First-principles data

- free-standing (011) slab of polar orthorhombic (Pca21) HfO$_2$ with 4 cation layers, polarization along c, 1 OH⁻ adsorbed on the positive surface and 1 H⁺ on the negative surface per 37 Å² cell: r2SCAN+rVV10 (remark: not checked against measurements; the bare film is only metastable) adsorption energy ΔE$_{ads}$ of H$_2$O on the bare slab, normalized per pair of surface charges added (negative if stabilizing) -3.549 eV